Compound, Symmetry, Case, Theory, Remark, Result
Sr2ZrTiO6, No. 87, "(100) slab, film 11.4 angstroms in thickness", PBE, -, mean nearest-neighbour distance 2.061 angstrom; geometric slab thickness excluding atomic radii 10.55 angstrom; minimum interatomic distance 1.776 angstrom
HfSnS2Se2, -, "neutral Hf vacancy in a sheet, 36-atom cell, from the pure elements", r²SCAN, doubtful: it includes the strain energy of another functional's geometry, energy of formation 6.73 eV